Within r²SCAN, BaNaNbO6Ti (space group F-43m, no. 216) is found to have an energy above hull of 25 meV/atom, a cohesive energy of 6.18 eV/atom and a density of 5.27 g/cm³.

Within r²SCAN, O4PoSr2 (space group Pbam, no. 55) is found to have a nearest neighbours (Po–O) of 2.22 Å and a nearest neighbours (Sr–O) of 2.52 Å.

Within r²SCAN, INiO6Sr (space group C2, no. 5) is found to have a sizes of spin moments (with spin-orbit coupling, Ni) of 0.86 μB and a net spin moment (with spin-orbit coupling) of 1.00 μB per formula unit.

CsP5 (space group Pmc2_1, no. 26) was studied in r2SCAN+rVV10 shifted to the HSE06 gap, where its theoretical onset above band gap equals 0.01 eV, its onset of direct absorption at 10 per μm equals 2.67 eV, its direct absorption at 589 nm equals 0.00 per μm and its efficiency of an ideal solar cell 0.5 μm thick by direct absorption equals 19.7 %.

BiCSiY4 (space group Cmcm, no. 63) was studied in r²SCAN, where its colour CIELAB (L*) equals 70, its colour CIELAB (a*) equals -2, its colour CIELAB (b*) equals 2 and its colour CIELAB (C*) equals 2.

Within r²SCAN, ordered Mg1.5Zn4.5Al (space group Immm, no. 71) is found to have a mean Bader charge (Mg) of 1.58 e, a mean Bader charge (Zn) of -0.70 e and a mean Bader charge (Al) of 0.77 e.

Within r2SCAN+rVV10, Bi3Sb2 (space group Cm, no. 8) is found to have a states at the Fermi level of 0.028 per eV per atom.

Within r²SCAN, Au4PdTi (space group C2/m, no. 12) is found to have a colour CIELAB (L*) of 81, a colour CIELAB (a*) of 0.00, a colour CIELAB (b*) of -2 and a colour CIELAB (C*) of 2.

Within r2SCAN+U, CsLiUCl5 (space group C2/c) is found to have an electron mass (at 3° from c) of 4.0 m_e and an electron mass (at 3° from the normal to the bc plane) of 46 m_e.

Bi3Na3S8U (space group R-3m, no. 166) was studied in r2SCAN+rVV10, where its hole mass (in the ab plane) equals 11 m_e and its hole mass (along c) equals 25 m_e.

AuPtY (space group Cmcm, no. 63) was studied in r²SCAN, where its plasma frequency equals 4.54 eV, its rms Fermi velocity equals 5.81 ×10⁵ m/s, its resistivity times mean free path equals 14.8 ×10⁻¹⁶ Ω m², its lowest plasma frequency equals 4.28 eV, its highest plasma frequency equals 4.73 eV and its resistivity times mean free path along best axis equals 13.5 ×10⁻¹⁶ Ω m².

Within r²SCAN, Ag2BeS4Sn (space group I-4, no. 82) is found to have a distance to the next valence band of 0.17 eV.

Mo3Rh2Ir3 (space group Immm) was studied in r²SCAN, where its plasma frequency equals 5.73 eV, its rms Fermi velocity equals 5.09 ×10⁵ m/s, its resistivity times mean free path equals 8.50 ×10⁻¹⁶ Ω m², its lowest plasma frequency equals 4.79 eV, its highest plasma frequency equals 6.53 eV and its resistivity times mean free path along best axis equals 6.36 ×10⁻¹⁶ Ω m².

Rb2CaThO4 (space group P2/m) was studied in r2SCAN shifted to the HSE06 gap, where its refractive index at long wavelengths equals 1.81, its electronic permittivity equals 3.26, its refractive index at 589 nm equals 1.83, its birefringence at long wavelengths equals 0.064, its birefringence at 589 nm equals 0.069 and its Abbe number equals 42.

Within r²SCAN, AgHoSe2 (space group P2_12_12_1, no. 19) is found to have an elastic constant (C44) of 29.5 GPa, an elastic constant (C55) of 29.0 GPa and an elastic constant (C66) of 23.3 GPa.

LaNa3Pu2Te6 (space group C2/m, no. 12) was studied in r2SCAN+rVV10 shifted to the HSE06 gap, where its refractive index at 589 nm (nearly perpendicular to the ab plane) equals 2.58, its refractive index at 589 nm (at 5° from a) equals 2.96 and its refractive index at 589 nm (along b) equals 3.01.